one V atom on defect-free freestanding single-layer 1T-ZrS2
functional: RPBE on r²SCAN+rVV10 geometries
remark: the same calculation in r2SCAN+rVV10 missed its lab check; may not be converged
binding strength at the deepest site, measured from the isolated atom (positive if bound): 3.67 eV
relative energy of the permeation transition state (reference: isolated atom): -1.51 eV

single Zr atom on free-standing pristine h-BN monolayer
functional: RPBE on r²SCAN+rVV10 geometries
remark: the same calculation in r2SCAN+rVV10 missed its lab check
binding strength at the deepest site, measured from the isolated atom (positive if bound): 0.46 eV
relative energy of the permeation transition state (reference: isolated atom): 4.23 eV